At the PW91 level, the monoclinic Y2ScGaN4 (0 1 0) surface (space group Cm, no. 8) (8.1 Å film) shows an ionization energy of 3.13 eV.

According to AM05, the hexagonal MgIn5 (10-10) surface (space group P-62m, no. 189) (5.0 Å film) (remark: doubtful: the k-mesh, or the interpolation on it, may be too coarse) has a DOS within ~0.2 eV of E_F of 0.714 states/eV per atom.